Calculated properties

When the non-polar Pbcn phase of Hf0.5Zr0.5O2 with 3.12% of the cations replaced by Mg and 3.12% by W (stress-free, one quasi-random Hf15Zr15MgWO64 cell) is calculated with HSE06 on r2SCAN+rVV10 geometries (remark: not checked against measurements), the highest filled level relative to the polar Pca21 phase's (aligned at the anions) is -0.35 eV and the lowest empty level relative to the polar Pca21 phase's (aligned at the anions) is 0.23 eV.
When an In dopant on a Hf site complexed with a F dopant on an O site in monoclinic HfO2 (on the O site with 3 Hf neighbours at a mean 2.08 Å, net spin 1 μB at charge +1 and 0 μB at charge 0) is calculated with DD-r2SCAN + one-dimensional multiphonon theory with HSE06 coupling (remark: the host also self-traps holes; from an extrapolated curve; near or past the s-wave limit, so it only shows fast capture; such values missed their lab check badly, and real capture can be far faster), the direct multiphonon capture cross-section at 300 K (hole capture at charge 0) is 4e-14 cm².
When an Y dopant on an Al site complexed with a Mg dopant on an Al site in wurtzite AlN (space group P63mc, no. 186) (charge -1, atom: Mg with 4 N at 2.00 to 2.06 Å, part of the defect) is calculated with PBEsol ΔSCF on r2SCAN geometries (remark: such values missed their lab check, which had only other elements; the frozen core may make Mg's shifts 10 to 20% too large), the core-level Mg 2p binding-energy shift (relative to Mg on Al's site at charge -1) is 0.01 eV.
When a Zn atom (bonded to 4 O at 1.89 to 2.12 Å) in a-InZnO (In:Zn = 5:1) (defect-free, quenched sample 5) is calculated with DFT-r2SCAN (remark: such values missed their lab check; a learned potential made the glass; the sign means little, as η is near 1), the quadrupole coupling C_Q of ⁶⁷Zn is -15.0 MHz and the field-gradient asymmetry η is 0.94.